Q: What does transition-state theory on r2SCAN+rVV10 give for butanal adsorbed on amorphous SiO2 with 4.1×10¹⁴ OH/cm² (surface cell area 1.45 nm²) (remark: not checked against measurements; one patch of a glass that a learned potential made; the slab has a lower form)?
A: The Arrhenius activation energy of molecular desorption at 250 °C is 1.08 eV, the log10 of the pre-exponential factor for molecular desorption in s⁻¹ at 250 °C is 18.0, the log10 of the rate coefficient for molecular desorption in s⁻¹ at 150 °C is 5.1, the log10 of the rate coefficient for molecular desorption in s⁻¹ at 250 °C is 7.6, the log10 of the rate coefficient for molecular desorption in s⁻¹ at 350 °C is 9.2 and the log10 of the rate coefficient for molecular desorption in s⁻¹ at 450 °C is 10.4.